ScCoB$_{2}$ (Amm2) was studied in MACE-MPA-0 (machine-learned potential), where its elastic Debye temperature θ$_{D}$ equals 564.1 K.
La$_{2}$Ni$_{2}$SnSiN$_{2}$ (P4mm) ((1+1) SL) was studied in SevenNet-0 (machine-learned potential), where its elastic Debye temperature θ$_{D}$ equals 297.8 K.
Within DFT (PBEsol), Ca2SnPbAsP (Pm) (2 + 2 superlattice) is found to have an elastic Debye temperature θ$_{D}$ of 241.3 K.
Within DFT (PBEsol), MgHfZr (P2/m) (1 + 1 superlattice) is found to have an elastic Debye temperature θ$_{D}$ of 299.6 K.
Within Stillinger-Weber (force field), Cd3Zn3SeSTe4 (Pm) (1:1 superlattice) is found to have an elastic Debye temperature θ$_{D}$ of 231.0 K.
MoWPt$_{4}$Co$_{2}$ (Amm2) ((1+1) SL) was studied in SevenNet-l3i5 (machine-learned potential), where its elastic Debye temperature θ$_{D}$ equals 233.7 K.
CeGdNiZn3 (Pmm2) (1 + 1 superlattice) was studied in PET-OMat-S (machine-learned potential), where its elastic Debye temperature θ$_{D}$ equals 222.5 K.
Within MACE-MPA-0 (machine-learned potential), LuScMn2Ru2Ge4 (C222) is found to have an elastic Debye temperature θ$_{D}$ of 308.9 K.